Simulation summary

Crystal	Case	Theory	Remark	Result
Si3H8/NbSi2(10-12) (Si-terminated, Si precoverage 13.7 nm⁻²)	1.53 nm² cell	rev-vdW-DF2	this method missed its lab check on clean surfaces; an adsorbed state may be short-lived; it may split as it lands; the layer has a lower arrangement that the search missed; it binds differently on the clean surface	coverage-induced change in adsorption energy from the clean surface (positive if weaker) 0.93 eV
hydroxylated hexagonal La2O3(0001) surface at a coverage of 10.0 OH nm⁻²	surface O atom (bonded to H and 3 La; donating an H bond to O; 0.1 Å below the adsorbate-free surface's top heavy atom) beside the adsorbed product of the step O-H* + O-Hf(C5H5)(NMe2)2* → (O)2Hf(C5H5)(NMe2)* + HNMe2 (earlier: HfCp(NMe2)3 binds at O-H and loses NMe2 as HNMe2), coverage 0.83 per nm²	HSE06 ΔSCF on r2SCAN+rVV10 geometries	its lab check passed, but had no case like this; one of several forms of this termination; the surface is metastable, as it has a lower form; the product may have lower forms; a little less sure, as it converged slowly	E_B(O 1s) (adsorbate-free surface E_vac = 0, calibrated to one experimental line) 533.91 eV
solid Ir(C9H15O2)3 (C9H15O2 has SMILES CCCCC(C(C)=O)=C(C)[O-])	molecular crystal, space group P-1, 2 formula units per primitive cell, hypothetical packing copied from the Co analogue	rev-vdW-DF2	-	mean Ir-O bond length 2.011 angstrom; shortest intermolecular carbon–hydrogen contact distance 2.62 angstrom; shortest intermolecular oxygen–hydrogen contact distance 2.37 angstrom; closest intermolecular H···H contact 2.14 angstrom
dimerized Si(100)-(2×1) with one terminal Si-Cl bond per dimer atom	etch step (*Si)2(*SiCl)SnCl + Cl2(g) → (*Si)2SnCl2 + *SiCl2 (Cl2 breaking the Sn-Si dimer bond; Sn in place of the reacting Si atom), 1.18 nm² cell	rev-vdW-DF2//r2SCAN+rVV10	r2SCAN+rVV10 missed its lab check on barriers; a lower path may exist; a spin crossing wasn't calculated; a state is metallic, and so sensitive to the k-mesh; its electronic state is in doubt	intrinsic activation barrier (referenced to the adsorbed reactants) 0.86 eV; ΔE_TS vs. isolated reactants 0.61 eV; overall activation energy (maximum energy increase from any state to any subsequent state) 0.86 eV
dissociation of adsorbed SiHCl3 into adsorbed SiCl3 and adsorbed H on the Si-terminated (021) surface of ZrSi2 (c < a < b setting)	-	rev-vdW-DF2	-	stretched Si-H bond length in the TS geometry (bond breaking) 1.60 angstrom; magnitude of the imaginary frequency at the transition state in the rigid-slab approximation 64 cm^-1; transition-state net Bader charge of the adsorbate -0.36 e; zero-point energy contribution to the forward activation barrier -0.03 eV
GaN (10-10) face with all top gallium sites singly occupied by NH2 and all top nitrogen sites singly occupied by hydrogen	Cl atom (no bond to the surface; accepting 5 H bonds from N) of reacted HCl (split into Cl (with no bond to the surface) and H (on N)), coverage 1.01 per nm²	HSE06 ΔSCF on r2SCAN+rVV10 geometries	not checked against measurements; other products may be lower	Cl 2p3/2 binding energy shift relative to Cl bonded to H in gas-phase HCl -6.05 eV
alpha-quartz SiO2	Al–vacancy defect pair (Al(Si)–V(O)), net spin 0 μB at charge +1 and 1 μB at charge 0, in a metastable form at charge 0	HISS	one charge is never the lowest (negative U); such values missed their lab check	E(q = +1, R_eq of q = 0) − E(q = +1, R_eq of q = +1) 1.85 eV
a Ga dangling bond (backed by two As and one O) near the interface of Al2O3 on cation-terminated In0.5Ga0.5As(001)	0.5 Å into the In0.5Ga0.5As from interface 2, the lower cation-terminated (001) face of In0.5Ga0.5As against Al2O3, total charge 0, reaction: Ga• + H2 → Ga-H + H	HSE06 hybrid DFT	one path at one site in one model; not checked against measurements	asymptotic reaction energy (separated reactants to separated products) 1.54 eV
Sb diffusion along the (11-22)[1-100] symmetric tilt grain boundary in hcp Ru	-	DFT (PBEsol)	the same calculation in r2SCAN missed its lab check	relative stability of substitutional Sb (energy above the lowest-energy Sb state there) 0.00 eV; energy of the Sb–vacancy pair on the Ru lattice sites above the Sb ground-state configuration there 1.88 eV
an O vacancy with added NH near the interface of amorphous Al2O3 on amorphous In3GaZn2O8	0.4 Å into the amorphous In3GaZn2O8 from interface 1	TASK	one site in one model; a metastable level in HSE06; the glass itself may hold the carrier; the passivant doesn't stay bonded at the defect; includes a wider rearrangement of the stack; an unsure charge correction; its depth differs with its charge; the same calculation in HSE06 missed its lab check	(+6/+5) charge transition level above the a-In3GaZn2O8 VBM 0.40 eV; (+5/+4) charge transition level above the a-In3GaZn2O8 VBM 0.06 eV
non-polar orthorhombic (Pbcn) Hf0.5Zr0.5O2 with N on 3.12% of the anion sites and F on 3.12% of the anion sites	stress-free, one quasi-random Hf16Zr16O60N2F2 cell	HSE06 on r2SCAN+rVV10 geometries	not checked against measurements	ΔE relative to the polar Pca2_1 phase 47.2 meV per formula unit
the reaction Ni(tmeda)(CH3)Cl* + H* → Ni(tmeda)Cl* + CH4* on Al-terminated Ni2Al3(10-11)	tmeda: tetramethylethylenediamine	harmonic transition-state theory on r2SCAN+rVV10//rev-vdW-DF2	the same calculation in rev-vdW-DF2 missed its lab check on barriers; the barrier may be far too high, as the path may not begin at the reactant's lowest pose; only an estimate, as no saddle converged; further bonds break past the saddle	log10(k_rev/s⁻¹) at 300 °C, per site at unit coverages -14.4
MgZnO2 (Pmc2₁) with 12.5% Zr substitution for Zn (2.6×10²¹ cm⁻³)	ordered alloy, periodic array of neutral dopants, at the undoped r2SCAN lattice, no spin-orbit coupling	TASK on r2SCAN geometries	not checked against measurements; the host is distorted throughout the cell; the valence band edge is ill-defined	E_v(doped) − E_v(undoped) for the lowest sublevel of the split edge -0.503 eV; spectral weight of the lowest VBM-derived level 12 %; shift caused by doping in the second lowest of the levels split from the top of the valence band -0.064 eV; spectral weight w of the second-lowest-lying state split from the VB edge 44 %
amorphous gallium zinc oxide (5:1 Ga:Zn) with one O replaced by F	at an O site originally bonded to Ga at 1.81 Å, Ga at 1.87 Å, Ga at 1.96 Å	HSE06 (relaxed in HSE06)	a learned potential made the glass; not checked against measurements; one site in one model; one of its charges may have a lower form; includes a lasting rearrangement of the glass	(-/+) charge transition level below the CBM -0.09 eV
Si dangling bond (backed by two Si and one O) with added F near the interface of Al-doped HfO2/SiO2 on Si(001)	0.6 Å into the Si from interface 1, the upper (001) face of Si against SiO2	HISS	one site in one model; the site was built around H, so may be tight; a lower structure may be missing; not checked against measurements	passivation energy relative to F2 molecules (negative if exothermic) with the Fermi level at Si midgap -5.63 eV; reaction energy for passivation by HF with release of 1/2 H2 (E_F at Si mid-gap, negative = exothermic) -2.59 eV
BF3·NC5H5 → BF3 + NC5H5 (gas phase)	py: pyridine	CCSD(T)//ωB97X-D3(BJ)	not checked against measurements	BDE at 0 K 1.01 eV